Compound & Symmetry & Method & Remark & Result \\
\hline
Ti5Pt5Ge3Si2 & R3m & SevenNet-0 (machine-learned potential) & without LO-TO splitting & highest-frequency Γ mode without LO–TO splitting 265 cm⁻¹ \\
MoRe & R-3m & GGA-PBE & - & theoretical density 15.15 g/cm3; mean nearest-neighbour distance 2.794 Å; cell length a 2.794 Å; lattice constant c 13.72 Å; Re-site bond length averaged over the 12 nearest neighbours 2.796 Å \\
Zr3MoTi4Si8 & Pmm2 & GGA-PBE & - & electronic density of states near the Fermi level (within about 0.4 eV) 0.599 states/eV per atom \\
YGaN2 & P3m1 & PET-MAD-S 1.6 (machine-learned potential) & - & average volume per atom 14.9 A^3/atom \\